compound; symmetry; case; functional; remark; energy per atom referenced to the P3m1-ordered phase with 22% unlike pairs [meV atom⁻¹]
ordered WS₀.₅SeTe₀.₅; P3m1; P3m1 atomic arrangement with 9% mixed pairs; r²SCAN+D3(BJ); doubtful: a label or description may not fit the structure that was computed; -4.350